Task: estimate the MACE-MPA-0 (machine-learned potential) result for Ti2NiAu in P4mm (-1.2% biaxial strain in the (100) plane) (remark: without LO-TO splitting).
Answer: top zone-centre optical mode 289 cm⁻¹

Task: estimate the r²SCAN result for Sr2Ga2Si2PN5 in P1 (on the lattice of Sr2Al2Si2PN5) (remark: without LO-TO splitting).
Answer: top zone-centre optical mode 962 cm⁻¹

Task: estimate the HSE06 result for BaN2Si in I-42d, tetragonal (remark: without LO-TO splitting).
Answer: top zone-centre optical mode 1004 cm⁻¹

Task: estimate the PET-OMat-S (machine-learned potential) result for ordered Mg0.5Cd0.5SnPAs in P1, triclinic (uniaxial [100] strain of +3%, laterally clamped) (remark: without LO-TO splitting).
Answer: top zone-centre optical mode 320 cm⁻¹

Task: estimate the PBEsol result for IrRh2Zn in Cmmm, orthorhombic (remark: without LO-TO splitting).
Answer: top zone-centre optical mode 252 cm⁻¹

Task: estimate the PBEsol result for La2SbTe in R-3m, rhombohedral (remark: without LO-TO splitting).
Answer: top zone-centre optical mode 152 cm⁻¹

Q: What does PBEsol give for ScCu4Cd in F-43m (remark: without LO-TO splitting)?
A: The top zone-centre optical mode is 315 cm⁻¹.

Task: estimate the LDA result for Sr2AuP in Fm-3m (remark: without LO-TO splitting).
Answer: top zone-centre optical mode 165 cm⁻¹

Task: estimate the r²SCAN+rVV10 result for Mo2SSeTe2 in R3m (+1.2% biaxial strain in the (0001) plane) (remark: without LO-TO splitting).
Answer: top zone-centre optical mode 405 cm⁻¹

Q: What does PBEsol give for ordered Si0.5Sn0.5 in P6_3mc, hexagonal (4 GPa) (remark: without LO-TO splitting)?
A: The top zone-centre optical mode is 365 cm⁻¹.

Task: estimate the PBEsol result for ordered Cd0.5Mg0.5S0.75Se0.25 in Pmm2, orthorhombic (remark: without LO-TO splitting).
Answer: top zone-centre optical mode 365 cm⁻¹

Q: What does HSE06 give for CdHgSe3Zn in Cc, monoclinic (remark: without LO-TO splitting)?
A: The top zone-centre optical mode is 204 cm⁻¹.

Q: What does PBEsol give for Mn3Co4Ge in I4/mmm (+0.8% biaxial strain in the (100) plane) (remark: without LO-TO splitting)?
A: The top zone-centre optical mode is 301 cm⁻¹.

Q: What does BEEF-vdW give for Al2B in P-3m1, trigonal (remark: without LO-TO splitting)?
A: The top zone-centre optical mode is 600 cm⁻¹.

Q: What does PBEsol give for In5P4Sb in R3m (remark: without LO-TO splitting)?
A: The top zone-centre optical mode is 318 cm⁻¹.

Task: estimate the PBEsol result for GeZn2 in Fm-3m, cubic (at the lattice parameters of Zn2Si) (remark: without LO-TO splitting).
Answer: top zone-centre optical mode 196 cm⁻¹

Q: What does r²SCAN give for Al4As7Ga3 in I-4m2, tetragonal (remark: without LO-TO splitting)?
A: The top zone-centre optical mode is 396 cm⁻¹.

Task: estimate the PBEsol result for CoMgRuTa in F-43m, cubic (remark: without LO-TO splitting).
Answer: top zone-centre optical mode 342 cm⁻¹

Q: What does r²SCAN give for CsCl-type CoFe (remark: without LO-TO splitting)?
A: The top zone-centre optical mode is 279 cm⁻¹.

Q: What does PET-OMat-S (machine-learned potential) give for NbRuSi in P-6m2, hexagonal ((10-10) in-plane biaxial strain of +2%) (remark: without LO-TO splitting)?
A: The top zone-centre optical mode is 361 cm⁻¹.

Q: What does HSEsol+SOC give for ordered Mg0.5Zn0.5Te in I-42d, tetragonal (remark: without LO-TO splitting)?
A: The top zone-centre optical mode is 263 cm⁻¹.

Task: estimate the HSE06 result for B2 MnNi (+4.5% uniaxial strain parallel to [001]) (remark: without LO-TO splitting).
Answer: top zone-centre optical mode 249 cm⁻¹

Task: estimate the PET-OMat-S (machine-learned potential) result for MgZn4Se2Te3 in R3m (remark: without LO-TO splitting).
Answer: top zone-centre optical mode 292 cm⁻¹

Q: What does PBEsol give for Au2InSb in R-3m, rhombohedral (remark: without LO-TO splitting)?
A: The top zone-centre optical mode is 125 cm⁻¹.